Crystal, Symmetry, System, Theory, Remark, Result
orthorhombic YPt₂Ge, "Pnma, no. 62", "(001) facet, 8.3 Å thick film", MS-PBEl, -, vacuum work function 3.6 eV
K3LiIrO4, C2/c, "neutral Li vacancy, 36-atom cell, from the pure elements", PBEsol, -, defect formation energy 2.8 eV
tetragonal PuCu₂Si₂, "I4/mmm, no. 139", "(100) facet, 3.9 Å thick film", r²SCAN, not the ground state, surface energy per unit area 1.6 J/m^2
tetragonal PdAu₄Ag₄, "I4/mmm, no. 139", "(100) facet, 8.6 Å thick film", MS0, doubtful, N(E) within ~0.2 eV of E_F 0.362 states/eV per atom
orthorhombic MgFeCr₄O₈, "Imm2, no. 44", "neutral interstitial H (Hᵢ), 28-atom supercell, elemental reference states", PBEsol, -, defect formation energy 1.2 eV
Zr6Ru5Pd, Immm, -, HISS, -, N(E) within ~0.4 eV of E_F 0.422 states/eV per atom
rhombohedral Zr₂GaN, "R3m, no. 160", "(112̄0) facet, 8.1 Å thick film", LDA, -, N(E) within ~0.2 eV of E_F 0.640 states/eV per atom
triclinic Zr₅S₂, "P1̄, no. 2", "neutral Zr vacancy (VZr) (3-fold site), 28-atom supercell, S-rich conditions", PBEsol, -, defect formation energy 1.0 eV
HoCu2In, Fm-3m, "(110) surface, 4.6 Å film", r²SCAN, -, net spin moment 1.0 μB per atom
orthorhombic ordered GaSe₀.₇₅S₀.₂₅, "Pmc2₁, no. 26", "atomically thin sheet, 1-layer", PET-OMat-S+D3(BJ) (machine-learned potential), -, formation energy from the elements -0.5 eV/atom
YAuCuIn, F-43m, "(110) surface, 9.5 Å film", r2SCAN+SOC, -, vacuum work function 3.9 eV
FrKI2, R-3m, -, HISS, -, electron effective mass m* 0.34 mₑ
tetragonal ordered Hf₀.₅Zr₀.₅O₂, "I4₁md, no. 109", "Ta at the Hf position (TaHf), site fraction 1/4", HSE06, -, calculated largest eigenvalue gap in the neighborhood of the Fermi level 4.132 eV; calculated energy gap between occupied and unoccupied states 1.217 eV; total spin moment per cell 1 μ_B
tetragonal Sr₃SiO₅, "P4/ncc, no. 130", "Ir at the Sr position (IrSr) (6-fold site), site fraction 1/12", PBEsol, "doubtful: differences from other cells or methods may come from unequal k-meshes, smearings or other settings", largest on-site spin moment 0.571 μ_B
ordered Sc₂In₀.₅Al₀.₅, -, "thin film exposing the (112̄0) face, approximately 7 Å thick", PBEsol, -, vacuum work function 3.9 eV
In4Al3AsSb6, P1, "neutral Sb vacancy (site 2 of 6), 28-atom cell, from the pure elements", PET-OMat-S (machine-learned potential), -, defect formation energy 2.5 eV
tetragonal Ce₅Si₃, "I4/mcm, no. 140", "Sn at the Si position (SnSi) (10-fold site), site fraction 1/12", PBEsol, -, lattice parameter a 7.685 angstrom; length of lattice vector c 12.64 angstrom; average distance from the dopant site to its 10 nearest neighbors 3.187 angstrom; per-atom volume change ΔV/V_0 1.826 %
orthorhombic Fe₉PtPdNi, "Amm2, no. 38", -, PBEsol, -, lattice parameter a 3.642 angstrom; length of lattice vector b 5.124 angstrom; length of lattice vector c 15.36 angstrom
monoclinic BaSrPbS₄, "P2₁/m, no. 11", -, r²SCAN, -, electron effective mass m* 0.57 mₑ
Nb3V, Fm-3m, -, PBEsol, -, lowest Γ-point phonon frequency excluding acoustic modes (imaginary reported as negative) 177.2 1/cm
rhombohedral Ga₆AsSb₅, "R3, no. 146", -, optB86b-vdW, -, calculated energy gap between occupied and unoccupied states 0.000 eV
Y2Sc2Ag3Hg5, P1, -, PET-OMat-S (machine-learned potential), -, bulk modulus K 67 GPa
rhombohedral ordered Mg₀.₂Cd₀.₄Zn₀.₄Se, "R3m, no. 160", "neutral Se self-interstitial (Seᵢ), 40-atom supercell, elemental reference states", r²SCAN, -, defect formation energy 1.6 eV
2H-VSe₂, "P6₃/mmc, no. 194", "atomically thin sheet, N = 2 layers", LDA, -, net spin moment 0.3 μB per atom
tetragonal MgIn₂Se₄, "I4̄2m, no. 121", "(101) facet, 15.5 Å thick film", HSE06, -, E_vac − E_VBM 6.5 eV
tetragonal V₄Mo₅, "I4/mmm, no. 139", -, PET-OMat-S (machine-learned potential), -, formation energy from the elements -0.1 eV/atom
TaV2Si6, C222, "W substituting for Ta, 1 in 4", PET-OMAD-S (machine-learned potential), -, substitution energy E_sub 0.3 eV
monoclinic Cs₂Zn₂STe₂, "C2/m, no. 12", "(010) facet, 11.0 Å thick film", PBEsol, -, E_vac − E_VBM 4.5 eV
orthorhombic Cu₂CdSiS₂Se₂, "Fmm2, no. 42", "Sb at the Se position (SbSe), site fraction 1/8", PBEsol, -, substitution energy E_sub 1.8 eV
hexagonal MgCuP, "P6̄2m, no. 189", -, PET-OMat-S (machine-learned potential), -, average volume per atom 15 A^3/atom
orthorhombic BaVO₃Cl, "Pnma, no. 62", "S at the Cl position (S_Cl), site fraction 1/8", HSE06, -, calculated largest eigenvalue gap in the neighborhood of the Fermi level 2.073 eV; calculated energy gap between occupied and unoccupied states 2.073 eV; total spin moment per cell 1 μ_B
Ti4Ru5Sn, P4/mmm, "(110) surface, 4.3 Å film", r²SCAN, -, mean NN distance 2.493 angstrom; z_max − z_min of the slab's atomic positions 2.957 angstrom; minimum distance between any two atoms 2.438 angstrom